crystal  space group  system  functional  remark  result
monoclinic HfO2  P21/c  Ca on Hf's site next to a vacancy of O, charge +1, spin 1/2, on the O site with 3 Hf at a mean 2.08 Å, about C1 symmetry, nucleus: O with 2 Hf at 2.12 to 2.23 Å and 1 Ca at 2.26 Å, with the most spin  hybrid DFT (HSE06)  this charge is never the stable one  smallest-magnitude principal value of the ¹⁷O hyperfine tensor 77.0 MHz; oxygen-17 hyperfine interaction tensor eigenvalue with the middle absolute value 78.4 MHz; largest-magnitude principal value of the ¹⁷O hyperfine tensor -290 MHz; core-polarisation term of the isotropic ¹⁷O HFCC 104 MHz
wurtzite AlN  P63mc  Ca on Al's site next to interstitial H, net spin 1 μB at charge +1 and 0 μB at charge 0  DFT (r2SCAN)  from an extrapolated curve; such values missed their lab check  relaxation energy in charge state +1, from the equilibrium geometry of charge state 0 0.42 eV; Huang–Rhys factor for lattice relaxation after the charge-state change 0 → +1, evaluated in charge state +1 7.3
4-cation-layer unsupported (101) slab of anatase TiO2 (space group I41/amd)  -  2×1 cell, with 1 × (O replaced by 2 Cl) on each face per 39 Å² cell  one-shot HSE06 on r2SCAN+rVV10 orbitals and geometries  not checked against measurements; these methods wrongly put other TiO2 phases below rutile  energy of formation from bulk rutile (P42/mnm), free HCl and free H2O at 0 K -4.8 meV per cation; E_rel of the parent bulk (ref. bulk rutile, P42/mnm) -90.5 meV per cation
a-In–Ga–Zn–O with cation ratio In:Ga:Zn = 10:1:1  -  In atom (bonded to 5 O and 1 H; to 6 O without the defect; 2.20 Å from the defect) at an O vacancy holding one H (charge +1; as H on metal; the missing O was bonded to 1 In, 1 Ga and 1 Zn; nearest metals Ga at 1.8 Å, Zn at 2.0 Å, In at 2.2 Å, In at 3.3 Å and In at 3.7 Å)  HSE06 on r2SCAN geometries  such values missed their lab check, which had only other elements; a learned potential made the glass; the structure isn't a minimum in HSE06  ¹¹⁵In quadrupolar coupling constant C_Q 222 MHz
gaseous BMe3(thf)⁺  -  doublet, cation of: trimethyl(tetrahydrofuran)boron  ωB97X-D3(BJ)  -  maximum Hirshfeld spin population on a single CH3 ligand 0.73; Hirshfeld spin population on the tetrahydrofuran ligand 0.05
bare (111)-oriented Rh  -  band of the skeletal bend at Mo bonded to five F and three Rh (mixed with the Mo-F stretch of F bonded to Mo and Rh; the higher in wavenumber of 2 such; one mode per cell) at the reacting site after the step MoF6 → MoF5* + F*, 1.0 nm² cell  rev-vdW-DF2  not checked against measurements; the product may have lower forms  per-cell infrared absorption intensity for light polarized normal to the surface 3.5 km/mol
NH2/NH-terminated a-Si3N4 (4.3 NH2 nm⁻², 4.3 NH nm⁻²)  -  etch step (*N)2(*NH)SiF + HF(g) + HF(g) → (*N)(*NH)SiF2 + *NH + HF(g) (HF breaking the Si-N back bond (to *N), with a second HF as the proton's relay), at the Si that starts bonded to F at 1.61, N at 1.70, N at 1.78 and N at 1.82 Å, whose 1.78 Å bond breaks, 1.16 nm² cell  rev-vdW-DF2//r2SCAN+rVV10  r2SCAN+rVV10 missed its lab check on barriers; a higher saddle may lie on the way; its edge-sharing tetrahedra may be unusually reactive; one patch of a glass that a learned potential made; one site of one small amorphous model; the surface is metastable, as it has a lower form  relative TS energy (separated reactants = 0) -0.14 eV; backward barrier from the surface-bound products 1.48 eV
monoclinic ZrO2  P21/c  chlorine dopant on an oxygen site neighboring a native oxygen interstitial, charge -2, spin 1/2, on the O site with 3 Zr at a mean 2.09 Å, about C1 symmetry, nucleus: Zr with 7 O at 2.05 to 2.28 Å, 5.63 Å from the atom with the most spin  DD-PBE0 on HSE06 geometries  -  N↑ − N↓ in the atom's Voronoi cell 0.004 electrons
amorphous gallium zinc oxide with an atomic Ga:Zn ratio of 1:1  -  O atom (bonded to 2 Ga and 1 Zn; 3.67 Å from the defect) at an O vacancy (charge +2; the missing O was bonded to 2 Ga and 1 Zn; nearest metals Zn at 2.0 Å, Ga at 2.2 Å, Ga at 2.9 Å, Zn at 3.3 Å and Ga at 3.5 Å)  DFT (r2SCAN)  not checked against measurements; a learned potential made the glass; without the cell's charged background, about 0.2 eV higher per unit of positive charge; with the core hole its sign may differ  initial-state O 1s core-level binding energy shift relative to the O average in the defect-free film -0.62 eV; initial-state O 1s core-level binding energy shift relative to the same atom in the defect-free structure -0.15 eV
(001)Si/Al2O3 structure  -  Al atom (bonded to 5 O at 1.86 to 1.98 Å; 1.8 Å from the defect's centre; 4.8 Å into the amorphous Al2O3 from the interface) at an O vacancy (charge 0; 4.3 Å into the amorphous Al2O3 from the interface) in a stack  HSE06 ΔSCF  atoms' shifts narrowly missed their lab check; one small model of the interface; the frozen core made Al's shifts 12% off in test molecules  E_B − ⟨E_B⟩ for Al 2p (average taken inside the amorphous Al2O3 without the defect) -0.68 eV
SiC  F-43m  Nb_Si at the perfect screw dislocation, Burgers vector 1/2⟨110⟩, line along ⟨110⟩, core structure: glide set, reconstructed with a double period, one defect per 12.3 Å of line  DFT (r2SCAN)  -  d_NN(Nb) at the dislocation core, q = +1 1.97 Å; q_Löwdin(Nb) at the dislocation core, defect charge q = +1 1.19 e; separation between the most favourable binding site and the centre of the dislocation core in charge state +1 3.1 Å; ΔV/V (Voronoi) of its most favorable site in the clean core (q = +1) 2.7 %
Si–O bond cleavage by H3PO4 in the low-k organosilicate cluster model Si(CH3)(OH)2-OSiH3 in aqueous solution  -  2 further explicit waters, etchant at 1 mol/L, an alternative to the lowest path found, associative path  PBE0-D3(BJ)/SMD//B3LYP-D4  this method missed its lab check  ΔG‡(25 °C, largest rise from reactants or any earlier minimum) 78.0 kJ mol⁻¹
a-InGaZnO4 surface at a coverage of 6.9 OH/nm²  -  gain peak (mostly the symmetric C-H stretch of CH3 bonded to C) in the infrared difference spectrum (after less before, reacting groups only, field normal to the surface, 20 cm-1 line width) of the step O-AlMe(OiPr)* + H2O → O-Al(OH)(OiPr)* + CH4 (earlier: AlMe2(OiPr) monomer binds at O-H and loses Me as CH4), 1.2 nm² cell  r2SCAN+rVV10  such values missed their lab check in r2SCAN+rVV10; one small patch, and a learned potential made the glass; the product may have lower forms  harmonic frequency 3027 cm⁻¹
hydroxylated α-Al2O3(0001) surface with 15.3 bridging OH groups per nm²  -  band of the O-H stretch of hydrogen-bonded OH bonded to two Al (one mode per cell) at the reacting site after the step O-SiMe3* + Al2Me6 → O-Al2Me5* + SiMe4 (earlier: SiMe3(NMe2) binds at O-H and loses NMe2 as HNMe2), 1.4 nm² cell  rev-vdW-DF2  such values missed their lab check in r2SCAN+rVV10; the product may have lower forms  harmonic frequency 3485 cm⁻¹
Si2N2O  Cmc21  Ni on Si's site, charge -2, spin 1, about C1 symmetry, nucleus: Ni with 1 O at 1.88 Å and 3 N at 1.93 to 1.96 Å, part of the defect and with the most spin  hybrid DFT (HSE06)  not checked against measurements; the sign means little, as η is near 1  NQCC of ⁶¹Ni 30.2 MHz; η_Q 0.94
zinc-blende AlAs  F-43m  interstitial H, net spin 0 μB at charge +1 and 1 μB at charge 0  HISS  one charge is never the lowest (negative U)  mass-weighted atomic displacement between the relaxed +1 and 0 charge states 5.00 amu^½ Å; maximum displacement of any atom between the q = +1 and q = 0 geometries 1.72 Å
hydrogen-occupied oxygen vacancy (one H) in a-In-Sn-Zn-O, metal atomic ratio In:Sn:Zn = 1:1:1  -  -  DFT (r2SCAN)  a learned potential made the glass; not checked against measurements; in r2SCAN it would probably ionise first at some sites  σ_sites of the minimum single-hop barrier for H moving from a metal to a hydroxyl, q = +1 0.36 eV; standard deviation of the minimum single-jump activation energy across sites (H hopping among metals, charge +1) 0.49 eV
perovskite CaTiO3 with 4 Na for Ca and 4 Ta for Ti in 8 formula units  -  one quasi-random cell, stress-free  DFT-LDA  not checked against measurements; the perovskite cell's tilts and polarity may come from its cation order  total energy minus the combined energy of 0.5 CaTiO3 and 0.5 NaTaO3, each in the perovskite structure 60.1 meV per formula unit
thermal ALD of CuAl on Al/Cu-terminated η2-CuAl(001) (axes b < c < a) from [Cu(Me-amd)]2, then Al(CH3)3, then H2  -  doses: 10 Pa for 2 s then 100 Pa for 10 s then 100 Pa for 10 s, with 5 s purges, Me-amd: N,N'-dimethylacetamidinate  a mean-field microkinetic model on RPBE//rev-vdW-DF2 (worse than guessing on published processes)  this model missed its lab check; growth from the precursor alone may be false; the precursor already loosens a ligand as it lands; the model has no sink for the precursor's carbon, so any that stays limits growth; saturation is unsure, as dense layers rebuild the surface; unlimited, CVD-like growth from an endless supply of gas, off the film's composition, with solid C favoured  net Al loading per cycle at T = 300 °C 2.4 atoms/nm²; net Cu loading per cycle at T = 300 °C 5.4 atoms/nm²
cluster of 6 Re atoms on Cu(100)  -  lowest form found, unreacted with the surface  DFT (PBEsol)  the same calculation in r2SCAN+rVV10 missed its lab check  energy per atom to break the cluster up completely into isolated adatoms on the surface 2.71 eV; dissociation energy for loss of one atom as an isolated adatom 3.04 eV; ΔE per atom relative to bulk metal 2.12 eV; per-atom atomization energy of the supported cluster, to free atoms and the bare surface 6.67 eV; energy required to break up into separate 4- and 2-atom clusters on the surface 2.72 eV; energy required to break up into separate 3- and 3-atom clusters on the surface 5.00 eV
Y2O3 glass  -  reaction Y-O + H2 → Y-H + H-O of one molecule with one Y-O bond, at one 2.28 Å bond picked for a low product, with the attacked Y bonded to 6 O, and the leaving O to 4 Y at angles of 89°, 100° and 134° to the bond  transition-state theory on r2SCAN+rVV10  not checked against measurements; a learned potential made the glass; other bonds change too; the search is unsure in glasses with a metal; the attacked bond doesn't fully break; no tunnelling or back reaction  log₁₀ k (k in s⁻¹, from the reactant complex, 400 °C) 10.6; log10 of the reaction rate per bond in s⁻¹ at 400 °C, in equilibrium with the gas at 1 bar 2.0; log₁₀ k (k in s⁻¹, from the reactant complex, 900 °C) 11.4; log10 of the reaction rate per bond in s⁻¹ at 900 °C, in equilibrium with the gas at 1 bar 3.9
gas-phase dissociative electron attachment e⁻ + IrCp(vtms) → Ir(vtms)⁻ + Cp  -  vtms: vinyltrimethylsilane  r2SCAN-D4//ωB97X-D3(BJ)  not checked against measurements  reaction threshold energy from thermochemistry at 0 K 3.18 eV
reaction Ru(cod)(CO)3* → Ru(cod)(CO)2* + CO* on Ru(0001) precovered with 10.1 H per nm²  -  1.59 nm² cell, cod: 1,5-cyclooctadiene  r2SCAN+rVV10//rev-vdW-DF2  the same calculation in rev-vdW-DF2 missed its lab check on clean surfaces' barriers; the search may have missed a lower arrangement of the layer  apparent activation energy relative to the gas-phase reactant -3.99 eV
isolated Fe(CO)3(py) complex splitting into Fe(CO)3 and pyridine  -  py: pyridine  PBE0-D3(BJ)//ωB97X-D3(BJ)  not checked against measurements  energy required to break the bond at T = 0 K 1.38 eV
rutile SnO2  P42/mnm  palladium dopant on a tin site, charge +1, spin 1/2, about C2v symmetry, nucleus: Sn with 6 O at 2.06 to 2.09 Å, 4.87 Å from the atom with the most spin, mean of 4 alike  r2SCAN on HSE06 geometries  the isotropic part lacks core polarization  isotropic ¹¹⁹Sn hyperfine coupling constant A_iso 13.9 MHz; anisotropic ¹¹⁹Sn hyperfine coupling constant b (A∥ = a + 2b) -0.15 MHz
alpha-quartz SiO2  P3221  C on O's site next to interstitial K, net spin 2 μB at charge +1 and 1 μB at charge 0, in a metastable form at charge 0  HISS  such values missed their lab check  E_em for electron capture at q = +1 (vertical, if radiative) 2.78 eV; vertical excitation energy from the defect level to the CBM, initial charge state 0 5.31 eV; E_em^vert (h⁺ capture, initial q = 0) 3.66 eV; vertical photoionisation energy for hole release from charge state +1 6.20 eV
a-In–Ga–Zn–O with cation ratio In:Ga:Zn = 1:4:1  -  Ga atom (with a share of the trapped electrons; neighbours O at 1.87, 1.89 and 2.09 Å; nearest metal Zn at 2.47 Å; 1.49 Å from the defect) at an O vacancy (charge 0; the missing O was bonded to 1 In, 2 Ga and 1 Zn; nearest metals Ga at 1.5 Å, Zn at 1.7 Å, Ga at 2.3 Å, In at 2.3 Å and Ga at 3.5 Å)  DFT (r2SCAN)  a learned potential made the glass  Δn_s in the atomic sphere relative to the same atom without the defect 0.13
TaC  Fm-3m  lanthanum dopant on a tantalum site  RPBE on r2SCAN geometries  not checked against measurements  heat of solution of lanthanum (references: bulk La and bulk Ta) 3.93 eV
cleavage of adsorbed Al(CH3)2Cl to adsorbed Al(CH3)2 plus adsorbed Cl on Al/Ni-terminated NiAl(110) precovered to 2.4 dmap per nm²  -  1.64 nm² cell, dmap: 1-dimethylamino-2-propoxide  RPBE//rev-vdW-DF2  the layer has a lower arrangement that the search missed  activation energy from the adsorbed reactant 0.27 eV
vacancy-compensated Sc-doped Pca2₁ HfO2, Sc on 6.25% of cation sites and vacancies on 1.56% of O sites  -  (001) film at +2% biaxial strain, one quasi-random Hf30Sc2O63 cell  r2SCAN+rVV10  -  average polar anion displacement relative to the fluorite structure 0.253 Å
adsorbed SiCl2N(CH3)2 splitting into adsorbed N(CH3)2 and SiCl2 on tetragonal MoSi2(110) with Mo/Si termination  -  -  harmonic transition-state theory on r2SCAN+rVV10//rev-vdW-DF2  the same calculation in rev-vdW-DF2 missed its lab check on barriers  log10 of the forward rate constant in s⁻¹ at 200 °C 1.6; log10 of the forward rate constant in s⁻¹ at 300 °C 3.6; log10 of the forward rate constant in s⁻¹ at 400 °C 5.1; log10(k_rev/s⁻¹) at 300 °C, per site at unit coverages 5.3
bare Si(100), with buckled dimers (p(2×2))  -  surface Si atom (bonded to 3 Si, and to Mg of the adsorbate; 0.1 Å below the adsorbate-free surface's top heavy atom; one of 2 alike) beside the adsorbed product of the step MgCp2 → Mg(C5H5)* + C5H5*, coverage 0.85 per nm²  r2SCAN ΔSCF on r2SCAN+rVV10 geometries  its lab check passed, but had no case like this; the product may have lower forms  Si 2p3/2 binding energy (referenced to the vacuum level of the adsorbate-free surface, calibrated to one measured line) 103.74 eV; Si 2p3/2 chemical shift referenced to the substrate's own Si 2p3/2 line -0.50 eV; initial-state term of ΔE_B(Si 2p3/2) relative to the substrate line -0.49 eV; final-state term of ΔE_B(Si 2p3/2) relative to the substrate peak -0.01 eV